Calculated properties

LAK run on orthorhombic lithium germanide Li₇Ge₂ (Cmmm), r²SCAN geometry, c < a < b setting finished: ballistic-limit conductance per cross-sectional area, current crossing the (001) plane = 0.221 ×10¹⁵ S/m², ballistic-limit conductance per cross-sectional area, current crossing the (100) plane = 0.130 ×10¹⁵ S/m², ballistic-limit conductance per cross-sectional area, current crossing the (010) plane = 0.0650 ×10¹⁵ S/m², ballistic-limit conductance per cross-sectional area, current crossing the (110) plane = 0.113 ×10¹⁵ S/m², ballistic-limit conductance per cross-sectional area, current crossing the (101) plane = 0.210 ×10¹⁵ S/m², ballistic-limit conductance per cross-sectional area, current crossing the (011) plane = 0.214 ×10¹⁵ S/m²